Relaxed structures from a DFT study of Ni on Si's site in SiC (F-43m); 3C polytype

They can include metastable forms, forms that only their symmetry keeps from distorting, and reference structures, such as a clean host or a free molecule. Many lattices were held, and may come from another functional. Learned potentials proposed many of the starting structures, and made any amorphous part.

A supercell with the defect (108 C, 1 Ni and 107 Si atoms, charge +1, net moment 1 μB), relaxed in HSE06:
216
Lattice="0 13.0701 0 -13.0701 0 0 0 0 13.0701" pbc="T T T"
Si -4.359 -0.001 0.001
Si -6.533 2.179 -0.001
Si -2.178 2.182 0.029
Si -4.355 4.357 0.005
Si -10.89 6.537 -0.001
Si -6.535 6.535 0.001
Si -2.179 6.536 0
Si -8.713 8.715 0.005
Si -4.361 8.709 -0.001
Si -0.001 8.709 0.001
Si -10.89 10.89 0.031
Si -6.534 10.892 0
Ni -0.025 13.05 0.02
C -11.955 1.118 1.079
C -7.624 1.089 1.087
C -3.268 1.086 1.093
C -9.801 3.27 1.085
C -5.445 3.267 1.089
C -1.091 3.276 1.091
C -11.981 5.447 1.088
C -7.624 5.446 1.089
C -3.268 5.447 1.09
C -9.803 7.625 1.09
C -5.448 7.622 1.09
C -1.09 7.624 1.09
C -11.984 9.799 1.095
C -7.623 9.803 1.09
C -3.275 9.794 1.094
C -1.13 11.932 1.138
C -9.796 11.979 1.091
C -5.445 11.981 1.089
Si -6.534 0 2.179
Si -2.191 0.003 2.193
Si -8.713 2.178 2.172
Si -4.361 2.18 2.183
Si -0.032 2.182 2.181
Si -10.892 4.358 2.173
Si -6.536 4.357 2.178
Si -2.184 4.365 2.184
Si -8.713 6.534 2.178
Si -4.359 6.535 2.18
Si 0 6.536 2.179
Si -10.89 8.708 2.184
Si -6.535 8.711 2.18
Si -2.181 8.709 2.182
Si -13.066 10.875 2.195
Si -8.706 10.886 2.184
Si -4.361 10.889 2.181
Si -10.891 13.039 2.18
C -9.81 1.09 3.258
C -5.447 1.089 3.268
C -1.094 1.087 3.271
C -11.98 3.261 3.259
C -7.626 3.266 3.265
C -3.268 3.268 3.267
C -9.804 5.444 3.265
C -5.447 5.444 3.268
C -1.09 5.447 3.268
C -11.981 7.623 3.269
C -7.625 7.623 3.268
C -3.27 7.622 3.269
C -9.802 9.802 3.268
C -5.448 9.801 3.269
C -1.093 9.792 3.278
C -11.984 11.975 3.271
C -7.623 11.98 3.267
C -3.275 11.976 3.276
Si -4.362 0.001 4.361
Si -10.895 2.176 4.356
Si -6.535 2.179 4.355
Si -2.184 2.181 4.362
Si -8.713 4.356 4.354
Si -4.359 4.358 4.358
Si -0.006 4.357 4.356
Si -10.891 6.534 4.356
Si -6.536 6.534 4.357
Si -2.18 6.535 4.359
Si -8.712 8.712 4.359
Si -4.359 8.712 4.359
Si 0.001 8.707 4.363
Si -10.89 10.886 4.362
Si -6.535 10.89 4.359
Si -2.181 10.888 4.361
Si -8.713 13.065 4.355
Si -0.001 13.069 4.361
C -11.982 1.088 5.444
C -7.626 1.09 5.442
C -3.269 1.089 5.447
C -9.803 3.267 5.441
C -5.446 3.267 5.445
C -1.09 3.267 5.445
C -11.98 5.445 5.443
C -7.625 5.445 5.445
C -3.268 5.445 5.447
C -9.803 7.624 5.446
C -5.447 7.623 5.447
C -1.09 7.621 5.449
C -11.981 9.801 5.447
C -7.625 9.802 5.447
C -3.27 9.801 5.448
C -9.803 11.98 5.445
C -5.448 11.98 5.448
C -1.09 11.98 5.446
Si -10.89 0.001 6.533
Si -6.535 -0.001 6.535
Si -2.179 0 6.534
Si -8.712 2.18 6.531
Si -4.356 2.179 6.535
Si 0.001 2.18 6.533
Si -10.89 4.359 6.531
Si -6.534 4.357 6.534
Si -2.179 4.357 6.535
Si -8.713 6.536 6.534
Si -4.358 6.534 6.536
Si -0.001 6.535 6.535
Si -10.891 8.714 6.536
Si -6.536 8.713 6.536
Si -2.18 8.711 6.535
Si -8.713 10.892 6.536
Si -4.359 10.89 6.535
Si 0 10.891 6.534
C -9.8 1.091 7.62
C -5.443 1.09 7.626
C -1.088 1.089 7.623
C -11.979 3.271 7.619
C -7.623 3.268 7.622
C -3.266 3.266 7.626
C -9.802 5.448 7.622
C -5.445 5.445 7.625
C -1.089 5.446 7.624
C -11.98 7.627 7.625
C -7.625 7.625 7.625
C -3.268 7.623 7.625
C -9.804 9.805 7.626
C -5.447 9.802 7.626
C -1.09 9.802 7.623
C -11.981 11.982 7.623
C -7.624 11.981 7.624
C -3.268 11.981 7.623
Si -13.068 0.003 8.706
Si -8.709 0.006 8.709
Si -10.883 2.187 8.701
Si -6.532 2.18 8.712
Si -2.173 2.179 8.712
Si -13.064 4.363 8.707
Si -8.709 4.361 8.709
Si -4.355 4.357 8.713
Si -10.89 6.539 8.712
Si -6.534 6.536 8.713
Si -2.179 6.535 8.713
Si -8.713 8.716 8.714
Si -4.359 8.712 8.713
Si -0.006 8.714 8.713
Si -10.892 10.897 8.712
Si -6.535 10.892 8.713
Si -2.184 10.887 8.705
Si -4.355 13.065 8.713
C -11.974 1.098 9.789
C -7.62 1.091 9.8
C -3.258 1.091 9.809
C -9.799 3.271 9.799
C -5.441 3.267 9.804
C -1.085 3.272 9.798
C -7.623 5.448 9.802
C -3.266 5.444 9.804
C -11.979 5.451 9.8
C -9.803 7.629 9.804
C -5.446 7.625 9.803
C -1.09 7.625 9.803
C -11.98 9.811 9.809
C -7.626 9.805 9.804
C -3.268 9.803 9.803
C -9.801 11.985 9.8
C -5.445 11.981 9.804
C -1.091 11.979 9.794
Si -10.878 0.034 10.875
Si -6.533 0.001 10.891
Si -13.038 2.197 10.873
Si -8.702 2.187 10.883
Si -4.355 2.176 10.894
Si -10.883 4.369 10.883
Si -6.532 4.358 10.89
Si -2.173 4.359 10.891
Si -8.712 6.539 10.89
Si -4.356 6.535 10.891
Si 0.001 6.537 10.89
Si -10.894 8.714 10.894
Si -6.535 8.715 10.891
Si -2.184 8.708 10.89
Si -8.713 10.898 10.892
Si -4.361 10.887 10.89
Si -0.032 10.889 10.888
Si -2.178 13.041 10.888
C -1.074 1.12 11.95
C -9.791 1.097 11.973
C -5.444 1.088 11.982
C -11.974 3.281 11.972
C -7.62 3.27 11.979
C -3.258 3.261 11.979
C -5.443 5.444 11.98
C -1.088 5.447 11.981
C -9.8 5.45 11.979
C -11.982 7.626 11.982
C -7.626 7.628 11.98
C -3.269 7.623 11.981
C -9.81 9.812 11.98
C -5.447 9.802 11.982
C -1.094 9.8 11.983
C -11.955 11.991 11.952
C -7.624 11.983 11.981
C -3.268 11.977 11.984
Si -10.878 2.195 13.036
Si -8.707 0.003 13.068
Si -13.068 4.364 13.067
Si -8.709 4.361 13.064
Si -2.19 10.878 13.067
